DFT results

formula	space group	system	functional	remark	result
bare TiN(100)	-	surface Ti atom (bonded to 5 N, and to Cl of the adsorbate; 0.1 Å below the adsorbate-free surface's top heavy atom; one of 3 alike) beside the adsorbed product of the step AlCl3 → AlCl2* + Cl*, coverage 0.86 per nm²	r²SCAN on r²SCAN+rVV10 geometries	the product may have lower forms	Q<sub>Bader</sub> of Ti (ground state) 1.85 e; net Bader charge of the core-ionized titanium atom, core-hole charge included 1.48 e; range of initial-state Ti 2p3/2 core-level shifts among like atoms (max − min) 0.35 eV
bare rutile TiO2(110)	-	surface Ti atom (bonded to 5 O, and to O of the adsorbate; 1.3 Å below the adsorbate-free surface's top heavy atom; one of 2 alike) beside reacted acetic acid (split into C2H3O2 (on Ti) and H (on O)), coverage 0.87 per nm²	r²SCAN on r²SCAN+rVV10 geometries	other products may be lower; less sure, as electrons probably drifted into a level that the hole pulls down	net Bader charge of the core-ionized titanium atom, core-hole charge included 2.12 e
tungsten monocarbide	#187	Ti diffusing by the vacancy mechanism, replacing tungsten, with a tungsten-site vacancy as its partner	DFT (r2SCAN)	-	QTAIM (Bader) net atomic charge of Ti at the saddle point 1.69 e; magnetic moment of Ti at the transition state 0 μB; relaxation volume at the saddle point 0.7 Å³; closest Ti-C contact in the saddle-point configuration 2.18 angstrom; closest Ti-W contact in the saddle-point configuration 2.82 angstrom
Ge(100)-(2×1), with one OH and one H on each dimer, and every OH on the same side of the row	-	Ti atom (in C9H21O3Ti; bonded to 3 O, and to O of the surface) of the adsorbed product of the step O-H* + Ti(OiPr)4 → O-Ti(OiPr)3* + iPrOH, coverage 0.78 per nm²	r²SCAN on r²SCAN+rVV10 geometries	the product may have lower forms	Q<sub>Bader</sub> of Ti (ground state) 2.22 e
bare (001) surface of C54-TiSi<sub>2</sub>	-	surface Ti atom (bonded to 8 Si, and to C and Co of the adsorbate; 0.1 Å below the adsorbate-free surface's top heavy atom) beside reacted Co(CO)3(NO) (split into C3CoO3 (on Si and Ti), N (on Si and Ti) and O (on Si and Ti)), 0.64 nm⁻² coverage	r²SCAN on r²SCAN+rVV10 geometries	the thin slab distorts; the surface is metastable, as it has a lower form; other products may be lower	Q<sub>Bader</sub> of Ti (ground state) 1.27 e; net Bader charge of the core-ionized titanium atom, core-hole charge included 0.86 e
bare Ir(111)	-	Ti atom (in Cl3Ti; bonded to 3 Cl, and to 3 Ir of the surface) of the adsorbed product of the step TiCl4 → TiCl3* + Cl*, coverage 0.98 per nm²	r²SCAN on r²SCAN+rVV10 geometries	the product may have lower forms	Q<sub>Bader</sub> of Ti (ground state) 1.77 e; net Bader charge of the core-ionized titanium atom, core-hole charge included 1.42 e; Bader electron gain ΔN of the adsorbate in response to core ionization (overestimates the transferred charge) 1.19
additional titanium atom in the amorphous Ta<sub>40</sub>W<sub>35</sub>Si<sub>25</sub> matrix	-	relaxed from the largest voids, site-averaged	DFT (r2SCAN)	a learned potential made the glass	Bader effective charge of Ti at its stable site, positive for electron loss 0.97 e; Bader volume of Ti at rest 10.2 Å³; on-site magnetic moment of titanium in its relaxed configuration 0 μB; shortest Ti–X distance (X = any atom), relaxed geometry 2.44 angstrom
metal-insulator-metal stack of amorphous HfO<sub>2</sub> and amorphous SiO<sub>2</sub> with TiN(001) electrodes (oxygen excess of 1.7 nm⁻²)	-	Ti atom (bonded to 5 N at 2.05 to 2.13 Å; 2.2 Å from the defect's centre; 4.2 Å into the electrode from the electrode's outer plane against the amorphous HfO2) at an N vacancy (4.2 Å into the electrode from the electrode's outer plane against the amorphous HfO2) in a stack	DFT (r2SCAN)	one small model of the interface; the stack has a lower, rebuilt form	topological (Bader) charge of Ti in the ground state 1.57 e
monoclinic hafnium(IV) oxide	-	Ti-on-Hf substitution adjacent to an Al-on-Hf substitution, charge -1, atom: Ti with 7 O at 1.89 to 2.32 Å, part of the defect	DFT (r2SCAN)	-	QTAIM atomic charge of Ti in the ground state 2.31 e
beta-trisilicon tetranitride	#176	Ti-on-Si substitution adjacent to a Ge-on-Si substitution, charge 0, atom: Ti with 4 N at 1.87 to 1.89 Å, part of the defect	DFT (r2SCAN)	-	QTAIM atomic charge of Ti in the ground state 2.05 e